Simulation summary

[PBEsol on HSE06 geometries] cubic In2O3, Mg replacing In complexed with Al replacing In (MgIn–AlIn), charge 0, spin 1/2, on the In site with 6 O at a mean 2.18 Å and the In site with 6 O at a mean 2.19 Å, about C1 symmetry, nucleus: Mg with 5 O at 2.01 to 2.28 Å, part of the defect, 2.6 Å from the atom with the most spin (remark: a lower, rearranged state exists; the isotropic part lacks core polarization): isotropic ²⁵Mg hyperfine coupling a = 2.15 MHz, axial ²⁵Mg hyperfine coupling b (A∥ = a + 2b) = -0.10 MHz
[HSE06] MgO, H at an interstitial site complexed with Ga replacing Mg (H_i–Ga_Mg), charge -1, spin 1/2, about C3v symmetry, nucleus: Mg with 1 H at 1.84 Å and 6 O at 2.11 to 2.25 Å, 2.88 Å from the atom with the most spin, mean of 3 alike (remark: this charge is never the stable one; the isotropic part lacks core polarization): isotropic ²⁵Mg hyperfine coupling a = -1.62 MHz, axial ²⁵Mg hyperfine coupling b (A∥ = a + 2b) = -0.39 MHz
[PBEsol on HSE06 geometries] monoclinic HfO2 [P2_1/c], Cu at an interstitial site complexed with Mg replacing Hf (Cu_i–Mg_Hf), charge 0, spin 1/2, about C1 symmetry, nucleus: Mg with 6 O at 2.01 to 2.33 Å and 1 Cu at 2.46 Å, part of the defect, 2.46 Å from the atom with the most spin (remark: the isotropic part lacks core polarization): isotropic ²⁵Mg hyperfine coupling a = 0.86 MHz, axial ²⁵Mg hyperfine coupling b (A∥ = a + 2b) = -0.16 MHz
[DD-PBE0 on HSE06 geometries] alpha-Al2O3 [R-3c], Mg replacing Al complexed with Ge replacing Al (MgAl–GeAl), charge +1, spin 1/2, about C1 symmetry, nucleus: Mg with 6 O at 1.93 to 2.11 Å, part of the defect, 2.01 Å from the atom with the most spin (remark: HSE06, which gave the structure, may spread the hole too far; the isotropic part lacks core polarization): isotropic ²⁵Mg hyperfine coupling a = 1.87 MHz, axial ²⁵Mg hyperfine coupling b (A∥ = a + 2b) = -0.55 MHz